Computed values

| formula | space group | system | method | remark | result |
|---|---|---|---|---|---|
| bare Ru(0001) | - | band of the antisymmetric Ti-Cl stretch of Cl bonded to Ru and Ti (one mode per cell) at the reacting site after the step TiCl4 → TiCl3* + Cl*, 1.0 nm² cell | r2SCAN+rVV10 | such values missed their lab check in r2SCAN+rVV10; the product may have lower forms | harmonic frequency 358 cm-1 |
| pristine W(110) | - | surface W atom (bonded to 10 W, and to C of the adsorbate; level with the adsorbate-free surface's top heavy atom; one of 3 alike) beside the adsorbed product of the step AlMe* → Al* + Me* (earlier: AlMe3 monomer dissociates at its bond to Me, then the fragment gives Me to the face), coverage 0.88 per nm² | r2SCAN on r2SCAN+rVV10 geometries | the product may have lower forms | Bader effective charge of tungsten in the ground state 0.20 e; final-state Bader charge of W, including the core-hole charge -0.39 e |
| aluminum nitride | - | nearest-neighbor Zr_Al–Zn_Al pair, charge +1, spin 1/2, about Cs symmetry, nucleus: N with 4 Al at 1.89 Å, 2.92 Å from the atom with the most spin, mean of 2 alike | HSE | - | p-projected spin magnetization within the atom's PAW sphere 0.034 electrons |
| clean Ge(001)-(2×1) | - | reaction SiH3CH3(g) → SiH3* + CH3* (dissociative adsorption; the two halves go to neighbouring atoms of two dimers in one row) at whichever two nearby dimer atoms give the lowest path (bare Ge and bare Ge), 2.56 nm² cell | r2SCAN+rVV10 | - | zero-point energy correction to the activation energy from the adsorbed state -0.02 eV; ZPE correction to the transition state energy, referenced to the separated reactants 0.00 eV; ΔZPE_ads before reaction 0.02 eV; change in the product's energy relative to the separated reactants on including ZPE 0.02 eV |
| amorphous In-Ga-Zn oxide (In:Ga:Zn = 3:1:1) | - | O atom (bonded to 3 In and 1 Zn at 1.96 to 2.36 Å), defect-free, quenched sample 5 | HSE06 on r2SCAN geometries | such values missed their lab check; a learned potential made the glass | electric quadrupole coupling constant C_Q of the O-17 nucleus -2.36 MHz |
| O vacancy next to 2 substitutional N on 2 neighboring O sites, near the interface of amorphous Al2O3 on amorphous SiO2 | - | 0.6 Å into the amorphous Al2O3 from interface 1 | r²SCAN | one site in one model; the glass itself may hold the carrier; includes a wider rearrangement of the stack; the same calculation in HSE06 missed its lab check | E(-1/-2) − E_V, with E_V of amorphous Al2O3 4.36 eV |
| clean (10-10) surface of wurtzite ZnO | - | surface Zn atom (bonded to 3 O, and to Br of the adsorbate; level with the adsorbate-free surface's top heavy atom; Zn-O 1.94 to 2.08 Å, Zn-adsorbate Br 2.43 Å) beside reacted HBr (split into Br (on Zn) and H (on O)), coverage 0.75 per nm² | PBEsol ΔSCF on r2SCAN+rVV10 geometries | its lab check passed, but had no case like this; its calibration, in a metal, may not carry over; other products may be lower | Zn 2p3/2 binding energy (referenced to the vacuum level of the adsorbate-free surface, calibrated to one measured line) 1026.87 eV |
| vanadium nitride | P-6m2 | vacancy-assisted Zr migration, on V's site, paired with a vacancy of V | r²SCAN | a structure wasn't relaxed in its final electronic state | QTAIM charge of Zr in the ground-state configuration 1.97 e; μ(Zr) in the lowest-energy state 0 μB; ΔV_rel (ground state) 5.6 Å³; minimum Zr-N distance in the ground state 2.11 Å |
| GaSb | F-43m | in biaxial tension in (111), equal strains in the plane, free along its normal | r²SCAN | - | change in volume when biaxially strained by 12% 19.7 %; change in volume when biaxially strained by 14% 23.3 %; change in volume when biaxially strained by 16% 26.9 %; change in volume when biaxially strained by 18% 30.4 %; change in volume when biaxially strained by 20% 33.7 %; change in volume when biaxially strained by 22% 37.1 % |
| reaction Al(C2H5)(Cp)* → Al(C2H5)* + (Cp)* on Al-terminated NiAl(100) | - | - | r2SCAN+rVV10//rev-vdW-DF2 | this method puts whole depositions too far uphill; an adsorbate's ring lies on the surface, and has nearly left its metal | reaction energy with each species adsorbed separately -1.25 eV |
| reactant complex of the gas-phase oxygen transfer IrCp + N2O → IrOCp + N2 | - | triplet | r2SCAN-D4//ωB97X-D3(BJ) | not checked against measurements; strong spin-orbit coupling is left out | ΔH(298 K) relative to separated reactants -163.4 kJ/mol |
| Cu(hfac)(cod) adsorbed on Al-terminated θ-CuAl2(001) precovered with 3.8 CH3 per nm² | - | 1.83 nm² cell, cod: 1,5-cyclooctadiene, hfac: hexafluoroacetylacetonate | rev-vdW-DF2 | the surface itself rearranges; a bond is so stretched that an adsorbate may be little more than its pieces; an adsorbed state may be short-lived; it may split as it lands; the search may have missed a lower arrangement of the layer | shortest Cu-Al distance (adsorbate Cu, surface Al) 2.45 Å; shortest O-Al distance (adsorbate O, surface Al) 1.79 Å; shortest C-Al distance (adsorbate C, surface Al) 2.19 Å; length of the longest Cu-C bond within the adsorbed species 2.31 Å; largest C-C bond length inside the adsorbate 1.55 Å; length of the longest O-C bond within the adsorbed species 1.43 Å |
| rutile germanium dioxide | - | Nb_Ge, with the pure elements as reservoirs | HSE | a hybrid suits this metal reservoir poorly; not checked against measurements | defect formation energy E^f for a mid-gap Fermi level -3.12 eV; lowest-formation-energy charge state at midgap 1 e; defect formation energy ΔH_D,q (q = +1, E_F = E_V) -5.00 eV; defect formation energy ΔH_D,q (q = 0, E_F = E_V) -2.12 eV |
| amorphous oxide of Ga and Zn in the atomic ratio 5:1 | - | O atom (neighbours Ga at 1.81 Å (which has 4 O), Ga at 1.83 Å (5 O), Zn at 2.12 Å (5 O); 2.91 Å from the defect) at an O vacancy holding one H (charge +1; as H on metal; the missing O was bonded to 3 Ga; nearest metals Ga at 1.7 Å, Ga at 2.7 Å, Ga at 2.8 Å, Ga at 3.1 Å and Ga at 3.4 Å) | HSE06 ΔSCF on r2SCAN geometries | not checked against measurements; a learned potential made the glass; without the cell's charged background, about 0.2 eV higher per unit of positive charge | O 1s core-level binding energy shift relative to the O average in the defect-free film -0.45 eV |
| wurtzite BeO | P63mc | Pt migration by the interstitial mechanism, path: the lowest for long-range travel within one plane, charge 0 | GGA-PBEsol | not checked against measurements | diffusion energy barrier 1.07 eV |
| non-crystalline In2O3 | - | O atom (bonded to 4 In; 3.68 Å from the defect) at an O vacancy (charge +2; the missing O was bonded to 3 In; nearest metals In at 2.1 Å, In at 2.2 Å, In at 2.4 Å, In at 2.8 Å and In at 3.3 Å) | HSE06 on r2SCAN geometries | such values missed their lab check; a learned potential made the glass | electric quadrupole coupling constant C_Q of the O-17 nucleus 1.29 MHz |
| V_O + H near the Al2O3/GaN(0001) interface | - | 1.1 Å into the amorphous Al2O3 from interface 1, the Ga face, (0001), of GaN against Al2O3 | HISS | one site in one model; includes a wider rearrangement of the stack; a lower structure may be missing; the passivant doesn't stay bonded at the defect; not checked against measurements | energy required to remove the H atom to a free neutral atom at fixed defect charge +2 1.30 eV; energy released on binding a free H atom when E_F lies at the top of the GaN valence band 4.09 eV |
| SiHCl3 adsorbate on Si-terminated NbSi2(10-12) bearing 11.7 F atoms nm⁻² | - | 1.53 nm² cell | r2SCAN+rVV10//rev-vdW-DF2 | the same calculation in rev-vdW-DF2 missed its lab check on clean surfaces; the surface itself rearranges; the layer rearranges into a lower form than its reference; may include a further rebuilding of the surface | chemisorption or physisorption energy (negative if bound) -0.40 eV |
| 3C-SiC (F-43m) with O on 1.56% of the Si sites (7.6×10²⁰ cm⁻³) | - | periodic array of neutral dopants, at the undoped r2SCAN lattice, site symmetry mm2, no spin-orbit coupling | r²SCAN | not checked against measurements | doping-induced shift of the lowest level of the split valence band edge (minority spin) -0.037 eV; host VBM character of the lowest VBM-derived minority-spin level 32 %; doping-induced shift of the second-lowest level of the split valence band edge (minority spin) 0.018 eV; share of the valence-band-edge spectral weight in its second-lowest split component (minority spin) 32 %; shift on doping of the third-lowest level into which the valence band edge splits, minority spin 0.114 eV; spectral weight of the third-lowest level into which the valence band edge splits, minority spin 26 % |
| corundum (alumina) | - | nearest-neighbor H_i–F_O pair, net spin 0 μB at charge +2 and 1 μB at charge +1, in a metastable form at charge +2 | r²SCAN | one charge is never the lowest (negative U); the pair isn't bound at some charges; this method missed its lab check | (+2/+1) charge transition level above the VBM 4.73 eV; (+2/+1) charge transition level below the CBM 2.42 eV |
| outward diffusion of P at the Si-terminated PtSi(011) surface | - | axes b < a < c, 1.3 P atoms/nm², from its most stable site 2.37 to 4.73 Å deep to that up to 2.37 Å deep | rev-vdW-DF2 | not checked against measurements; metastable, as a structure with a displaced host atom lies lower; the saddle leads to a state with a displaced host atom; not the effective barrier, as the route passes a lower minimum that would trap the atom | energy of the saddle point relative to the starting site, without zero-point energy 1.18 eV |
| SiO2(101)-supported Ru_2 (α-cristobalite phase, 2.4 –OSiMe3 and 2.4 –OH per nm² of surface) | - | lowest heaped or upright form | r2SCAN+rVV10 | may include a change of the surface itself; an atom lies within the surface | minimum intra-cluster Ru-Ru bond length 2.14 Å; nearest-neighbour distance to surface O 2.35 Å; Bader charge transfer from the cluster to the support (positive when the cluster loses electrons) 0.14 e; cluster net spin magnetic moment from Hirshfeld analysis 3.9 μB; E_adh (vs. isolated cluster at its as-adsorbed geometry, positive if bound) 1.11 eV |
| polar orthorhombic (Pca21) Hf0.5Zr0.5O2 with Er on 6.25% of the cation sites and compensating vacancies on 1.56% of the O sites | - | (001) film at 0% biaxial strain, one quasi-random Hf15Zr15Er2O63 cell, uniform polarization reversal with oxygen crossing the cation planes, through Pbcm | r2SCAN+rVV10 | this method missed its lab check; real films switch at far lower fields | intrinsic coercive field from max. dE/dP along the path, forward switching 17.5 MV/cm; E_c,int from the path's maximum slope, backward direction 16.3 MV/cm |
| gas-phase ligand-exchange reaction TaH2F3 + SiH4 → TaH3F2 + SiH3F | - | - | transition-state theory with Eckart tunneling on ωB97M-V//ωB97X-D3(BJ) | not checked against measurements | log10 of the reaction efficiency k/k_coll at 100 °C in the high-pressure limit -12.4; log10 of the reaction efficiency k/k_coll at 200 °C in the high-pressure limit -10.6; log10 of the reaction efficiency k/k_coll at 300 °C in the high-pressure limit -9.5; log10 of the reaction efficiency k/k_coll at 400 °C in the high-pressure limit -8.6 |
| amorphous Ga-Zn oxide (Ga:Zn = 2:1) | - | Ga atom (bonded to 4 O; 3.32 Å from the defect) at an O vacancy holding two H (charge 0; as two H on metals; the missing O was bonded to 2 Ga and 1 Zn; nearest metals Ga at 2.0 Å, Zn at 2.0 Å, Ga at 2.3 Å, Ga at 3.2 Å and Ga at 3.2 Å) | HSE06 on r2SCAN geometries | such values missed their lab check; a learned potential made the glass | ⁷¹Ga C_Q -17.0 MHz |
| amorphous oxide of In and Ga in the atomic ratio 1:5 | - | O atom (bonded to 1 In and 2 Ga; 3.04 Å from the defect) at interstitial H (charge +1; as a hydroxyl; nearest metals Ga at 2.4 Å, Ga at 2.5 Å, Ga at 2.7 Å, Ga at 2.7 Å and In at 3.5 Å) | LAK on r2SCAN geometries | such values missed their lab check; a learned potential made the glass; includes a lasting rearrangement of the glass | electric quadrupole coupling constant C_Q of the O-17 nucleus 4.01 MHz |
| gaseous MoO2Cl2(thf) | - | name: dichlorodioxo(tetrahydrofuran)molybdenum | G0W0@ωB97X-D3(BJ)//ωB97X-D3(BJ) | not checked against measurements | binding energy of the occupied level numbered 19 from the HOMO, degenerate sets counted once 17.9 eV; binding energy of the occupied level numbered 20 from the HOMO, degenerate sets counted once 20.4 eV; binding energy of the occupied level numbered 21 from the HOMO, degenerate sets counted once 20.8 eV; binding energy of the occupied level numbered 22 from the HOMO, degenerate sets counted once 24.6 eV; binding energy of the occupied level numbered 23 from the HOMO, degenerate sets counted once 24.6 eV; binding energy of the occupied level numbered 24 from the HOMO, degenerate sets counted once 25.0 eV |
| bare Mo(110) surface | - | one impact of a neutral 75 eV Ar atom, incident along the normal, aimed at a point 0.1 Å from the middle of the widest gap between the top atoms, on a line that passes 1.56 Å from Mo at the top and 1.72 Å from Mo at the top, slab at 0 K | r2SCAN molecular dynamics | one trajectory, not a mean | final kinetic energy E_k of the atoms left behind after a 703 fs simulation 13.27 eV; increase in potential energy at the end of the 703 fs run 19.30 eV; time-integrated power lost through damping to the surrounding solid at the end of the 703 fs trajectory 40.26 eV |
| indium phosphide | - | nearest-neighbor P_In–Mg_In pair, charge -1, C1 symmetry, local vibrational mode: the 9th highest of 14 found about its light atoms, mostly of atoms other than the defect's P and Mg, in a phonon gap | r²SCAN | its lab check passed, but had no case like this; further local modes may be missing | harmonic vibrational frequency 265 cm-1 |
| Al(CH3)2Cl* → Al(CH3)2* + Cl* on Al/Co-terminated CoAl(110) with 3.3 preadsorbed PF3 per nm² | - | 0.91 nm² cell | rev-vdW-DF2 | the saddle is mainly another motion than the bond's breaking | length of the breaking Al-Cl bond in the transition state 2.69 Å; magnitude of the TS imaginary frequency with the slab atoms held fixed 27 cm-1; q_Bader(ads) at the TS -0.04 e; zero-point energy contribution to the forward activation barrier 0.03 eV |
| Hf0.25Zr0.75O2 in the tetragonal P42/nmc structure with Sr replacing 6.25% of the cations, charge-balanced by vacancies on 3.12% of the O sites | - | stress-free, one quasi-random Zr23Hf7Sr2O62 cell | LDA | not checked against measurements; the tetragonal cell is distorted, and is tetragonal only on average; nearer to cubic than to tetragonal | average high-frequency dielectric constant ε_∞ 5.34 |
| Cp-covered Ir(100) | - | 1.86 nm² cell | rev-vdW-DF2 | - | WF at 2.1 per nm² 4.05 eV; mean Bader charge per adsorbate at 2.1 per nm² -0.24 e; WF at 2.7 per nm² 3.85 eV; mean Bader charge per adsorbate at 2.7 per nm² -0.28 e; WF at 3.2 per nm² 3.73 eV; mean Bader charge per adsorbate at 3.2 per nm² -0.32 e |